Simulation summary

At the scalar-relativistic r²SCAN level, an isolated neutral Cl–La atom pair (lowest-energy electronic solution found, classical scattering integral over the repulsive part of the pair potential, La impact on Cl at rest, energy as E_lab) (remark: not checked against measurements) shows a S_n at 492 eV of 752 eV Å², a S_n at 1476 eV of 1350 eV Å², a S_n at 4918 eV of 2220 eV Å² and a S_n at 14755 eV of 3250 eV Å².
According to scalar-relativistic r²SCAN, an isolated pair of neutral Cu and Cs atoms (lowest electronic state found, the interaction energy over the bare nuclei's repulsion) (remark: not checked against measurements) has a screening function at an interatomic distance of 2.4 Å of -0.000127.
According to HSE06//r²SCAN+rVV10, the reaction HF(g) → HF(surface, split or whole) on β-Si3N4(0001) (F: 6.0 nm⁻², NH: 6.0 nm⁻²) plus 4.0 adsorbed HF per nm² (cell area 1.50 nm²) (remark: not checked against measurements; a rebuilt layer, which a real surface needn't reach) has a ΔE_r averaged over coverage from 0 to this value of -0.78 eV and a coverage-averaged reaction energy, 2.7 nm⁻² → this coverage of -0.72 eV.
According to r²SCAN-D4//ωB97X-D3(BJ), the gas-phase dissociation Fe(C6H6) → Fe + C6H6 (remark: not checked against measurements) has a BDE at 0 K of 1.21 eV.
According to DFT-r2SCAN, F interstitial at the asymmetric Σ75 (3 -4 0)/(2 -11 10) grain boundary in fcc Cu (misorientation 52.2°) (MLFF-screened site, rank 45 out of 62 counting from the most stable, areal solute concentration 1.04 atoms/nm²) (remark: the solute changed the boundary's structure) has a minimum F-Cu distance of 2.13 Å, a QTAIM (Bader) atomic charge of the F solute of -0.76 e and a Voronoi cell volume of the F solute of 12.6 Å³.
According to transition-state theory on r²SCAN-D4//PBE0-D3(BJ), the gas-phase reaction Si(OEt)4 + HF → SiF(OEt)3 + EtOH (remark: not checked against measurements; the barrier from the reactants' complex may be much higher) has a base-10 logarithm of the per-molecule reaction rate in s⁻¹ at 200 °C and p(co-reactant) = 100 Pa of -2.0, a base-10 logarithm of the per-molecule reaction rate in s⁻¹ at 300 °C and p(co-reactant) = 100 Pa of -1.2 and a base-10 logarithm of the per-molecule reaction rate in s⁻¹ at 400 °C and p(co-reactant) = 100 Pa of -0.7.
At the transition-state theory on rev-vdW-DF2//r²SCAN+rVV10 level, the reaction Hf(MeCp)2Me(OMe) → C14H19HfO* + H* (by C-H scission; Hf(MeCp)2Me(OMe) = methoxo(methyl)bis(methylcyclopentadienyl)hafnium) at a full inhibitor layer of trimethoxy(propyl)silane (bound by Si(nPr)(OMe)3 → SiC6H15O3* + ½ H2; 1.9 per nm²) on bare Ru(0001) (1.57 nm² cell, gas at 10 Pa) (remark: not checked against measurements; a product has no bond to the surface, and might desorb; assumes that the H is carried off; with estimated vibrations) shows a log10 of the net turnover frequency in s⁻¹ at 150 °C, neglecting competing reactions of -21.4, a log10 of the net turnover frequency in s⁻¹ at 250 °C, neglecting competing reactions of -18.2 and a log10 of the net turnover frequency in s⁻¹ at 350 °C, neglecting competing reactions of -16.0.
At the LAK on r²SCAN geometries level, an O atom (bonded to 1 In, 1 Ga and 2 Zn; 2.88 Å from the defect) at an O vacancy holding two H (charge +2; as one H on metal and a hydroxyl; the missing O was bonded to 1 Ga and 2 Zn; nearest metals Ga at 1.8 Å, Zn at 1.9 Å, Zn at 2.9 Å, Ga at 3.3 Å and Zn at 3.4 Å) in a-In–Ga–Zn–O with cation ratio In:Ga:Zn = 1:1:4 (remark: such values missed their lab check; a learned potential made the glass) shows a ¹⁷O NMR quadrupolar coupling parameter C_Q of 1.91 MHz.